First-principles data

compound; symmetry; case; method; result
NbHfCN; No. 123; -; GGA-PBEsol; "bulk resistivity × MFP, directional mean 7.455 10⁻¹⁶ Ω m²; ρ0λ within the basal plane 7.608 10⁻¹⁶ Ω m²; ρλ figure of merit for c-axis transport 7.167 10⁻¹⁶ Ω m²; Poisson's ratio νH in the Hill approximation 0.236; polycrystalline longitudinal elastic wave velocity vl 7.095 km s⁻¹; polycrystalline shear wave velocity 4.173 km s⁻¹"
NbCo₂Al; No. 123; -; r²SCAN; "bulk resistivity × MFP, directional mean 8.140 10⁻¹⁶ Ω m²; ρ0λ within the basal plane 7.739 10⁻¹⁶ Ω m²; ρλ figure of merit for c-axis transport 9.079 10⁻¹⁶ Ω m²; Poisson's ratio νH in the Hill approximation 0.290; polycrystalline longitudinal elastic wave velocity vl 6.641 km s⁻¹; polycrystalline shear wave velocity 3.613 km s⁻¹"
Ti₂CuGa; No. 139; with the lattice vectors of Ti₂CuAl; GGA-PBEsol; "bulk resistivity × MFP, directional mean 6.742 10⁻¹⁶ Ω m²; ρ0λ within the basal plane 5.709 10⁻¹⁶ Ω m²; ρλ figure of merit for c-axis transport 10.56 10⁻¹⁶ Ω m²"
ZrTaGe2; R-3m; -; GGA-PBEsol; "bulk resistivity × MFP, directional mean 14.75 10⁻¹⁶ Ω m²; ρ0λ within the basal plane 14.98 10⁻¹⁶ Ω m²; ρλ figure of merit for c-axis transport 14.31 10⁻¹⁶ Ω m²; Poisson's ratio νH in the Hill approximation 0.312; polycrystalline longitudinal elastic wave velocity vl 4.873 km s⁻¹; polycrystalline shear wave velocity 2.545 km s⁻¹"